Calculated properties

## hydroxyl-covered monoclinic HfO2(-111) with OH densities of 2.3 nm⁻² (terminal) and 2.3 nm⁻² (bridging), surface Hf atom (bonded to 7 O, and to F of the adsorbate; 1.9 Å below the adsorbate-free surface's top heavy atom) beside intact adsorbed WF6, coverage = 0.76/nm2
r2SCAN+rVV10 results
min. Hf-O bond distance: 2.00 Å
longest Hf-O bond distance: 2.38 Å
hafnium–fluorine bond distance to the adsorbate: 2.14 Å